PET-OMAD-S (machine-learned potential) run on ordered In0.75Al0.25As (Cm, monoclinic), -1.5% biaxial strain in the (001) plane finished: cell volume per atom = 26 Å^3/atom
r²SCAN run on hafnium molybdenum nitride Hf3MoN2 (Imm2, orthorhombic) (remark: doubtful: it includes the strain energy of another functional's geometry) finished: enthalpy of formation = -1.1 eV/atom
GGA-PBEsol run on sodium hydride Na2H3 (R-3c, rhombohedral) finished: enthalpy of formation = 0.3 eV/atom
GGA-PBE run on TaNbCo3Ga (P-6m2) finished: cell volume per atom = 13 Å^3/atom
GGA-PBEsol run on intermetallic Fe3CoPdNi (Cm, monoclinic), -1.2% uniaxial strain along [001] finished: cell volume per atom = 12 Å^3/atom
MACE-MPA-0 (machine-learned potential) run on Zr2GaBiTe2 (P-4m2) (remark: without LO-TO splitting) finished: highest Γ-point phonon frequency = 174 cm⁻¹
DFT-LDA run on AlGaNSb (Pmc21, orthorhombic), on the lattice of GaAlNAs finished: DOS within ~0.2 eV of EF = 0.154 states/eV per atom
r²SCAN+SOC run on Hf2Si2PI (P4mm, tetragonal) (remark: doubtful) finished: DOS within ~0.2 eV of EF = 0.183 states/eV per atom
SCAN run on Ga3N2As (I-4m2, tetragonal), -4.5% biaxial strain in the (100) plane, other dimensions held finished: calculated energy band gap = 0.0 eV
GGA-PBE run on yttrium monoxide (YO) (F-43m, cubic), -2% biaxial strain in the (110) plane finished: DOS within ~0.2 eV of EF = 0.745 states/eV per atom, mean magnitude of the group velocity on the Fermi surface = 3.956 10⁵ m/s, strain energy Es = 8.145 meV atom⁻¹, average of the two in-plane principal stresses (tension taken as positive) = -3.648 GPa
LAK run on Ga3Al3N5As (Cm), +2% biaxial strain in the (010) plane (remark: doubtful) finished: DOS within ~0.4 eV of EF = 0.050 states/eV per atom
vdW-DF-cx run on VSSe (P-6m2, hexagonal), spins ferromagnetic finished: total magnetic moment per atom = 0.2 μB/atom
GGA-PBE run on ordered ZnS0.75Se0.25 (P3m1, trigonal) finished: cell length a = 3.900 Å, unit-cell edge length c = 25.52 Å, density ρ = 4.313 g/cm³, ⟨dNN⟩ = 2.371 Å, minimum distance from S to its nearest neighbors = 2.352 Å, maximum distance from S to its first-shell neighbors = 2.378 Å
GGA-PBE run on HgCdAsCl (P3m1, trigonal), at 1 GPa finished: cell length a = 4.502 Å, unit-cell edge length c = 6.993 Å, density ρ = 5.729 g/cm³, ⟨dNN⟩ = 2.619 Å, minimum distance from Hg to its nearest neighbors = 2.527 Å, maximum distance from Hg to its first-shell neighbors = 2.527 Å
DFT-LDA run on Mg2ZnO3 (I4/mmm), -0.8% biaxial strain in the (001) plane finished: calculated minimum direct band gap = 3.416 eV
PBE+D3(BJ) run on titanium tetrachloride (TiCl4) (P2/c, monoclinic), on the lattice of HfCl4 (remark: doubtful) finished: average electron effective mass = 6.38 m_0